First-principles data

Within r2SCAN on r2SCAN+rVV10 geometries, an M-phase (P21/c) ZrO$_{2}$ (111) film with 6 layers of metal ions and vacuum on both sides (bare, 1 Ti_Zr per 49 Å² cell, dopants in the surface cation layer) (remark: the same calculation in r2SCAN+rVV10 missed its lab check) is found to have a segregation energy ΔE$_{seg}$ with respect to the slab's middle layers (negative values favour segregation) of -0.280 eV per Ti.